DFT results

1. GaN (gallium nitride), Ge-Fe pair (Ge_Ga–Fe_Ga), charge +1, spin 5/2, about Cs symmetry, nucleus: Ga with 4 N at 1.94 to 1.95 Å, 3.19 Å from the atom with the most spin, mean of 2 alike: DFT-HSE06 (remark: the isotropic part lacks core polarization) principal ⁶⁹Ga hyperfine value (smallest in size) 4.89 MHz, principal ⁶⁹Ga hyperfine value (middle in size) 5.67 MHz, principal ⁶⁹Ga hyperfine value (largest in size) 8.32 MHz